First-principles data

HSE06+D3 run on C6H16Al2Cl4N2 in P-1, #2, [010] axis strained uniaxially by +0.5% finished: first-shell Cl bond distance (max.) = 2.114 Å